| compound | space group | method | remark | result | lab value |
|---|---|---|---|---|---|
| CsNiBr3 | P63/mmc | DFT-HSE06 | - | calculated Eg (direct) 3.68 eV | - |
| NH4SbCl6 | C2/c, #15 | r2SCAN+rVV10 | - | calculated Eg (direct) 2.50 eV; calculated band gap including spin-orbit coupling 2.50 eV | - |
| LiSr4B3N6 | Im-3m, #229 | DFT-HSE06 | - | calculated Eg (direct) 4.17 eV; calculated band gap including spin-orbit coupling 3.20 eV | - |
| K2PaTe3 | C2/m | DFT-HSE06 | - | calculated Eg (direct) 2.58 eV | - |
| KNa2GaI4 | P2/m, #10 | DFT-HSE06 | - | calculated Eg (direct) 3.69 eV; calculated band gap including spin-orbit coupling 3.55 eV; calculated smallest same-k valence-to-conduction gap with SOC 3.59 eV | - |
| Sm5O4(SeO3)2Cl3 | C2/m | DFT-r2SCAN | 4f levels left out | calculated Eg (direct) 4.32 eV | - |
| cubic PTO | - | GW (G₀W₀@r2SCAN) | - | calculated Eg (direct) 2.97 eV; VBM quasiparticle weight Z 0.76; quasiparticle weight at the conduction band minimum 0.74; calculated band gap including spin-orbit coupling 2.92 eV; calculated smallest same-k valence-to-conduction gap with SOC 2.94 eV | - |
| KAg3Mn(CN)6 | P312, #149 | DFT-HSE06 | - | calculated Eg (direct) 3.24 eV | - |
| C6H4BCl3N2Se | C2/m | r2SCAN+rVV10 | - | calculated Eg (direct) 1.76 eV | - |
| KCaF3 | Pnma | DFT-HSE06 | - | calculated Eg (direct) 8.99 eV; calculated band gap including spin-orbit coupling 8.97 eV | band gap 10.86 eV |
| Co3B7O13Br | F222, #22 | DFT-HSE06 | - | calculated Eg (direct) 4.86 eV | - |
| BiNpO4(OH)2 | P-1, #2 | DFT-r2SCAN | - | calculated Eg (direct) 0.90 eV; calculated band gap including spin-orbit coupling 0.73 eV | - |